[TASK] C substituting for Si close to the interface between SiO₂ and 4H-SiC(112̄0), z = 2.1 Å into a-SiO₂ (z = 0 at interface 2), bonding neighbors: 4 O (remark: one site in one model; includes a wider rearrangement of the stack; involves a charge that breaks a bond of the interface's own; the same calculation in HSE06 missed its lab check): (0/-1) charge transition level above the VBM of 4H-SiC = 0.27 eV